Relaxed structures from a DFT study of Cu(CH3C(O)CHC(CH2)O) adsorbed on Al/Cu-terminated η2-CuAl(001) (axes b < c < a)

They can include metastable forms and reference structures, such as a clean host or a free molecule. Learned potentials proposed many of the starting structures, and made any amorphous part.

A slab (Al60C5Cu56H6O2), relaxed in rev-vdW-DF2 with the first 80 atoms held:
129
Lattice="11.861 0 0 -5.7262 10.3872 0 0 0 30" pbc="T T F"
Al 3.222 1.439 6
Cu 5.719 1.651 6.026
Al -0.295 3.516 6
Cu 2.202 3.728 6.026
Al 8.048 5.594 6
Cu -1.315 5.806 6.026
Al 4.531 7.671 6
Cu 7.028 7.883 6.026
Al 1.013 9.749 6
Cu 3.511 9.961 6.026
Al 8.217 1.863 6.053
Al 4.699 3.94 6.053
Al 1.182 6.018 6.053
Al -2.335 8.095 6.053
Al 6.008 10.173 6.053
Cu 1.074 1.818 7.314
Cu 9.417 3.895 7.314
Cu 5.9 5.973 7.314
Cu 2.382 8.05 7.314
Cu -1.135 10.128 7.314
Cu 10.333 1.429 7.399
Cu 6.815 3.507 7.399
Cu 3.298 5.584 7.399
Cu -0.219 7.662 7.399
Cu -3.737 9.739 7.399
Al 5.745 1.694 8.638
Al 2.228 3.772 8.638
Al -1.29 5.849 8.638
Al 7.054 7.926 8.638
Al 3.536 10.004 8.638
Al 2.954 0.985 8.86
Al -0.563 3.063 8.86
Al 7.78 5.14 8.86
Al 4.263 7.217 8.86
Al 0.745 9.295 8.86
Al 0.163 0.276 9.083
Al 8.507 2.353 9.083
Al 4.989 4.431 9.083
Al 1.472 6.508 9.083
Al -2.046 8.586 9.083
Cu 7.436 0.541 10.321
Cu 3.919 2.618 10.321
Cu 0.401 4.696 10.321
Cu -3.116 6.773 10.321
Cu 5.227 8.851 10.321
Cu 4.834 0.152 10.406
Cu 1.317 2.229 10.406
Cu -2.201 4.307 10.406
Cu 6.143 6.384 10.406
Cu 2.625 8.462 10.406
Al 9.552 0.107 11.668
Cu 0.189 0.319 11.694
Al 2.686 0.531 11.72
Al 6.035 2.185 11.668
Cu 8.532 2.397 11.694
Al -0.832 2.608 11.72
Al 2.517 4.262 11.668
Cu 5.015 4.474 11.694
Al 7.512 4.686 11.72
Al -1 6.34 11.668
Cu 1.497 6.551 11.694
Al 3.995 6.763 11.72
Al -4.518 8.417 11.668
Cu -2.02 8.629 11.694
Al 0.477 8.841 11.72
Cu 7.404 0.486 12.982
Cu 3.886 2.564 12.982
Cu 0.369 4.641 12.982
Cu -3.148 6.718 12.982
Cu 5.195 8.796 12.982
Cu 4.802 0.097 13.067
Cu 1.284 2.175 13.067
Cu -2.233 4.252 13.067
Cu 6.111 6.33 13.067
Cu 2.593 8.407 13.067
Al 0.214 0.362 14.305
Al 8.557 2.44 14.305
Al 5.04 4.517 14.305
Al 1.523 6.595 14.305
Al -1.995 8.672 14.305
Al 5.792 1.758 14.528
Al 2.28 3.845 14.505
Al -1.26 5.908 14.546
Al 3.577 10.065 14.525
Al 7.08 7.974 14.554
Al 2.978 1.027 14.727
Al -0.521 3.078 14.727
Al 4.26 7.261 14.738
Al 0.772 9.335 14.733
Al 7.791 5.196 14.777
Cu -3.794 9.588 16.041
Cu 10.245 1.275 16.063
Cu 6.744 3.361 16.087
Cu 0.631 5.103 16.084
Cu 3.169 5.457 16.075
Cu -2.85 7.172 16.105
Cu -0.299 7.527 16.059
Cu 7.697 0.966 16.172
Cu 4.181 3.054 16.155
Cu 5.47 9.264 16.179
Al 0.578 0.942 17.117
Al 8.953 3.073 17.145
Al 5.39 5.136 17.105
Cu 3.033 1.137 17.202
Al 5.486 1.246 17.25
Cu -0.462 3.18 17.222
Al 1.98 3.367 17.238
Cu 4.303 7.335 17.243
Cu 0.796 9.416 17.218
Al 3.234 9.513 17.248
Cu 7.887 5.273 17.31
Al 6.772 7.53 17.364
Al -1.706 9.217 17.398
Al -1.402 5.463 17.47
Al 1.765 7.058 17.48
Cu -3.091 7.112 18.651
O -1.1 6.264 19.128
O -2.186 8.888 19.197
H 1.319 5.271 19.343
C 1.253 6.356 19.471
C -0.053 6.878 19.659
H 2.024 6.787 20.118
C -1.288 8.993 20.193
H 4.298 0.719 20.406
C -0.257 8.109 20.372
C -1.476 10.204 21.042
H 0.503 8.372 21.108
H -2.485 10.188 21.484
H -0.727 10.274 21.84

A slab (Al60C5Cu56H6O2), relaxed in rev-vdW-DF2 with the first 80 atoms held:
129
Lattice="11.861 0 0 -5.7262 10.3872 0 0 0 30" pbc="T T F"
Al 3.222 1.439 6
Cu 5.719 1.651 6.026
Al -0.295 3.516 6
Cu 2.202 3.728 6.026
Al 8.048 5.594 6
Cu -1.315 5.806 6.026
Al 4.531 7.671 6
Cu 7.028 7.883 6.026
Al 1.013 9.749 6
Cu 3.511 9.961 6.026
Al 8.217 1.863 6.053
Al 4.699 3.94 6.053
Al 1.182 6.018 6.053
Al -2.335 8.095 6.053
Al 6.008 10.173 6.053
Cu 1.074 1.818 7.314
Cu 9.417 3.895 7.314
Cu 5.9 5.973 7.314
Cu 2.382 8.05 7.314
Cu -1.135 10.128 7.314
Cu 10.333 1.429 7.399
Cu 6.815 3.507 7.399
Cu 3.298 5.584 7.399
Cu -0.219 7.662 7.399
Cu -3.737 9.739 7.399
Al 5.745 1.694 8.638
Al 2.228 3.772 8.638
Al -1.29 5.849 8.638
Al 7.054 7.926 8.638
Al 3.536 10.004 8.638
Al 2.954 0.985 8.86
Al -0.563 3.063 8.86
Al 7.78 5.14 8.86
Al 4.263 7.217 8.86
Al 0.745 9.295 8.86
Al 0.163 0.276 9.083
Al 8.507 2.353 9.083
Al 4.989 4.431 9.083
Al 1.472 6.508 9.083
Al -2.046 8.586 9.083
Cu 7.436 0.541 10.321
Cu 3.919 2.618 10.321
Cu 0.401 4.696 10.321
Cu -3.116 6.773 10.321
Cu 5.227 8.851 10.321
Cu 4.834 0.152 10.406
Cu 1.317 2.229 10.406
Cu -2.201 4.307 10.406
Cu 6.143 6.384 10.406
Cu 2.625 8.462 10.406
Al 9.552 0.107 11.668
Cu 0.189 0.319 11.694
Al 2.686 0.531 11.72
Al 6.035 2.185 11.668
Cu 8.532 2.397 11.694
Al -0.832 2.608 11.72
Al 2.517 4.262 11.668
Cu 5.015 4.474 11.694
Al 7.512 4.686 11.72
Al -1 6.34 11.668
Cu 1.497 6.551 11.694
Al 3.995 6.763 11.72
Al -4.518 8.417 11.668
Cu -2.02 8.629 11.694
Al 0.477 8.841 11.72
Cu 7.404 0.486 12.982
Cu 3.886 2.564 12.982
Cu 0.369 4.641 12.982
Cu -3.148 6.718 12.982
Cu 5.195 8.796 12.982
Cu 4.802 0.097 13.067
Cu 1.284 2.175 13.067
Cu -2.233 4.252 13.067
Cu 6.111 6.33 13.067
Cu 2.593 8.407 13.067
Al 0.214 0.362 14.305
Al 8.557 2.44 14.305
Al 5.04 4.517 14.305
Al 1.523 6.595 14.305
Al -1.995 8.672 14.305
Al 5.774 1.765 14.534
Al 2.271 3.837 14.528
Al -1.256 5.926 14.519
Al 3.571 10.064 14.53
Al 7.087 7.947 14.584
Al 2.979 1.035 14.732
Al 7.835 5.162 14.734
Al 4.257 7.258 14.726
Al 0.765 9.34 14.748
Al -0.534 3.124 14.767
Cu 10.3 1.278 16.044
Cu -3.83 9.623 16.033
Cu 7.691 0.966 16.136
Cu 6.736 3.373 16.073
Cu 3.212 5.435 16.075
Cu -0.297 7.511 16.062
Cu 5.492 9.245 16.093
Cu 4.186 3.072 16.193
Cu 0.646 5.103 16.183
Cu -2.874 7.23 16.183
Al 5.446 5.211 17.115
Al 1.896 7.22 17.119
Al -1.618 9.309 17.079
Cu 3.067 1.131 17.224
Al 8.896 3.069 17.18
Cu 7.872 5.326 17.231
Cu 4.353 7.381 17.212
Cu 0.842 9.444 17.248
Al 5.535 1.314 17.316
Cu -0.48 3.183 17.305
Al 1.965 3.311 17.277
Al -1.533 5.463 17.297
Al 3.326 9.618 17.303
Al 0.595 0.829 17.448
Al 6.878 7.658 17.58
Cu 10.069 1.368 18.515
O 0.066 0.261 19.115
H -3.717 8.951 19.411
C 7.148 8.491 19.475
C 6.097 9.465 19.706
O 9.239 0.662 20.109
H 7.132 7.66 20.191
C 4.965 9.159 20.477
C 3.814 9.949 20.695
H 4.999 8.206 21.005
H 1.87 9.181 21.105
C 2.777 9.456 21.669
H 3.114 8.591 22.251
H 2.494 10.274 22.347

A slab (Al60C5Cu56H6O2), relaxed in rev-vdW-DF2 with the first 80 atoms held:
129
Lattice="11.861 0 0 -5.7262 10.3872 0 0 0 30" pbc="T T F"
Al 3.222 1.439 6
Cu 5.719 1.651 6.026
Al -0.295 3.516 6
Cu 2.202 3.728 6.026
Al 8.048 5.594 6
Cu -1.315 5.806 6.026
Al 4.531 7.671 6
Cu 7.028 7.883 6.026
Al 1.013 9.749 6
Cu 3.511 9.961 6.026
Al 8.217 1.863 6.053
Al 4.699 3.94 6.053
Al 1.182 6.018 6.053
Al -2.335 8.095 6.053
Al 6.008 10.173 6.053
Cu 1.074 1.818 7.314
Cu 9.417 3.895 7.314
Cu 5.9 5.973 7.314
Cu 2.382 8.05 7.314
Cu -1.135 10.128 7.314
Cu 10.333 1.429 7.399
Cu 6.815 3.507 7.399
Cu 3.298 5.584 7.399
Cu -0.219 7.662 7.399
Cu -3.737 9.739 7.399
Al 5.745 1.694 8.638
Al 2.228 3.772 8.638
Al -1.29 5.849 8.638
Al 7.054 7.926 8.638
Al 3.536 10.004 8.638
Al 2.954 0.985 8.86
Al -0.563 3.063 8.86
Al 7.78 5.14 8.86
Al 4.263 7.217 8.86
Al 0.745 9.295 8.86
Al 0.163 0.276 9.083
Al 8.507 2.353 9.083
Al 4.989 4.431 9.083
Al 1.472 6.508 9.083
Al -2.046 8.586 9.083
Cu 7.436 0.541 10.321
Cu 3.919 2.618 10.321
Cu 0.401 4.696 10.321
Cu -3.116 6.773 10.321
Cu 5.227 8.851 10.321
Cu 4.834 0.152 10.406
Cu 1.317 2.229 10.406
Cu -2.201 4.307 10.406
Cu 6.143 6.384 10.406
Cu 2.625 8.462 10.406
Al 9.552 0.107 11.668
Cu 0.189 0.319 11.694
Al 2.686 0.531 11.72
Al 6.035 2.185 11.668
Cu 8.532 2.397 11.694
Al -0.832 2.608 11.72
Al 2.517 4.262 11.668
Cu 5.015 4.474 11.694
Al 7.512 4.686 11.72
Al -1 6.34 11.668
Cu 1.497 6.551 11.694
Al 3.995 6.763 11.72
Al -4.518 8.417 11.668
Cu -2.02 8.629 11.694
Al 0.477 8.841 11.72
Cu 7.404 0.486 12.982
Cu 3.886 2.564 12.982
Cu 0.369 4.641 12.982
Cu -3.148 6.718 12.982
Cu 5.195 8.796 12.982
Cu 4.802 0.097 13.067
Cu 1.284 2.175 13.067
Cu -2.233 4.252 13.067
Cu 6.111 6.33 13.067
Cu 2.593 8.407 13.067
Al 0.214 0.362 14.305
Al 8.557 2.44 14.305
Al 5.04 4.517 14.305
Al 1.523 6.595 14.305
Al -1.995 8.672 14.305
Al 5.792 1.758 14.528
Al 2.28 3.845 14.505
Al -1.26 5.908 14.546
Al 3.577 10.065 14.524
Al 7.08 7.974 14.554
Al 2.978 1.027 14.727
Al -0.521 3.078 14.727
Al 4.26 7.261 14.738
Al 0.772 9.335 14.733
Al 7.79 5.196 14.776
Cu -3.794 9.588 16.041
Cu 10.245 1.275 16.063
Cu 6.744 3.36 16.087
Cu 0.631 5.103 16.084
Cu 3.17 5.456 16.075
Cu -2.85 7.171 16.104
Cu -0.298 7.527 16.059
Cu 7.697 0.965 16.172
Cu 4.181 3.054 16.155
Cu 5.471 9.264 16.179
Al 0.579 0.941 17.118
Al 8.954 3.072 17.145
Al 5.39 5.136 17.105
Cu 3.033 1.136 17.202
Al 5.487 1.245 17.249
Cu -0.462 3.18 17.222
Al 1.98 3.366 17.238
Cu 4.304 7.334 17.242
Cu 0.797 9.415 17.218
Al 3.234 9.512 17.248
Cu 7.887 5.272 17.31
Al 6.772 7.53 17.365
Al -1.705 9.217 17.398
Al -1.402 5.462 17.469
Al 1.765 7.057 17.479
Cu -3.09 7.111 18.651
O -1.099 6.263 19.128
O -2.184 8.887 19.197
H 1.323 5.269 19.344
C 1.254 6.355 19.471
C -0.051 6.876 19.659
H 2.026 6.787 20.116
C -1.286 8.992 20.191
H 4.309 0.72 20.399
C -0.255 8.107 20.372
C -1.469 10.207 21.037
H 0.505 8.371 21.107
H -2.478 10.196 21.479
H -0.72 10.276 21.835
